DFT results

## AlAs₀.₀₆₂₅P₀.₆₈₇₅Sb₀.₂₅–Ge heterointerface, pseudomorphic on GaAs(110)
HSE06 with spin–orbit coupling results
VBM of AlAs₀.₀₆₂₅P₀.₆₈₇₅Sb₀.₂₅ relative to Ge: -1.064 eV
computed Eg(AlAs₀.₀₆₂₅P₀.₆₈₇₅Sb₀.₂₅): 1.553 eV
computed Eg(Ge): 0.711 eV

## ZrSi₂(010)/Si(001) interface with As substituted for Si, incorporated dose: 1.69x10^14 at/cm2
r2SCAN results
remark: an idealized interface; this method failed its lab check
electron Schottky barrier height: 0.19 eV
φB,p: 0.59 eV

## hexagonal MoC(101̄1) grown on trigonal MgO₂H₂(0001)
r2SCAN+rVV10 results
closest atomic contact across the interface: 2.00 Å
interface dipole (ID): 3.03 eV

## largely disordered La₃Ru/a-ZrO₂ interface, with 2 O/nm² at the interface
r2SCAN results
remark: a learned potential made the glass
vacuum work function of the electrode cleaved from the insulator: 2.718 eV
unrelaxed work of separation: 4.545 J m⁻²

## InSe(0001) (P6₃/mmc)/orthorhombic SrV₂O₆(001) junction
r2SCAN+rVV10 with HSE06 band edges results
VBM of InSe relative to SrV₂O₆: 2.57 eV
CBM of InSe relative to SrV₂O₆: -0.51 eV

## a-Lu₀.₆Sc₀.₄O₁.₅ on top of 4H-SiC
r2SCAN with hybrid band edges results
remark: a learned potential made the glass; this method failed a lab check: barrier for electrons
CBO (Lu₀.₆Sc₀.₄O₁.₅ relative to 4H-SiC): 0.372 eV

## Fm-3m CoSi2(110) on F-43m InAs(110)
r2SCAN+rVV10 results
remark: this method failed a lab check: work of separation
work of separation W_sep: 1.34 J m⁻²

## Si₁₋ₓGeₓ (x = 0.03125)–Si₁₋ₓGeₓ (x = 0.75) heterointerface, pseudomorphic on Si₀.₂₅Ge₀.₇₅(001)
HSE06 with spin–orbit coupling results
CBM of Si₀.₂₅Ge₀.₇₅ relative to Si₀.₉₆₈₇₅Ge₀.₀₃₁₂₅: 0.672 eV
VBM of Si₀.₉₆₈₇₅Ge₀.₀₃₁₂₅ relative to Si₀.₂₅Ge₀.₇₅: -0.376 eV
computed Eg(Si₀.₉₆₈₇₅Ge₀.₀₃₁₂₅): 0.629 eV
computed Eg(Si₀.₂₅Ge₀.₇₅): 0.925 eV

## Si(110)/PtSi interface, with segregated Y
r2SCAN with HSE06 band edges results
remark: this method failed its lab check
Ec − EF at the interface: 0.54 eV
EF − Ev at the interface: 0.58 eV

## hexagonal ZrB₂(101̄1) grown on hexagonal BeO(112̄0)
r2SCAN+rVV10 results
closest atomic contact across the interface: 1.74 Å
interface dipole (ID): 0.51 eV

## tetragonal CdSnAs₂(110)/tetragonal InGaAs₂(112) [zincblende (110)] junction, lattice match 3
r2SCAN+rVV10 with dielectric-dependent hybrid r2SCAN band edges results
remark: not checked against measurements
VBM of CdSnAs₂ relative to InGaAs₂: 0.01 eV
CBM of CdSnAs₂ relative to InGaAs₂: -0.39 eV

## cubic ErSb(100) grown on cubic ZrRu(100)
r2SCAN+rVV10 results
work of separation W_sep: 2.87 J m⁻²
closest atomic contact across the interface: 2.60 Å
contact potential difference: 0.15 eV

## cubic AlP(110)/cubic GaAs(110) junction
r2SCAN+rVV10 with HSE06 band edges results
VBM of AlP relative to GaAs: -1.29 eV

## cubic PaN(100) grown on cubic BP(110)
r2SCAN+rVV10 results
closest atomic contact across the interface: 2.57 Å
interface dipole (ID): -2.67 eV

## SiO₂(101) (α-cristobalite structure)/K(110) interface
r2SCAN+rVV10 results
interfacial distance: 1.19 Å

## Cmcm ZrSi2(021) on P63/mmc WSe2(0001)
r2SCAN+rVV10 with HSE06 band edges results
remark: this method failed a lab check: a barrier's change between two metals on one substrate
Ec − EF at the interface: 1.02 eV
EF − Ev at the interface: 0.40 eV